First-principles data

BaCu₂O₄ [I4₁/a, no. 88] (temperature: 900, bands: hse06, carriers: electrons, doping: 19) was studied in phonons at Γ and the response to a field (r2SCAN), where its ε_static as supplied to AMSET equals 12.7 and its effective phonon energy for polar optical scattering equals 30 meV.
BaFeO₆SrW [C2, no. 5] was studied in r2SCAN+U, where its bulk modulus K equals 140 GPa.
As3Se4 [C2/m] was studied in r2SCAN+rVV10, where its calculated density equals 5.54 g/cm3, its formation energy ΔE_cp relative to the most competing phases equals 123 meV per atom, its cohesive energy equals 2.86 eV per atom and its DOS at E_F equals 0.23 per eV per atom.
Within HSE, CdInGaSnP4 [P222] is found to have a calculated direct band gap of 1.11 eV.